First-principles data

[DFT-PBEsol] Cu4CdHgSi2O8 (Pm, #6): energy of mixing ΔE_mix (reference states: Cu2HgSiO4 and Cu2CdSiO4, both in space group Pmn21) = -0.506 meV atom⁻¹